r²SCAN+rVV10 gives MoTaSe4 [P-6m2] an electronic density of states near the Fermi level (within about 0.4 eV) of 0.341 states/eV per atom.
PBE+D3(BJ) predicts that a sheet of InGaSe2 (two layers, parallel, Se over Ga) (remark: doubtful) has an electron affinity (EA) of 4.35 eV.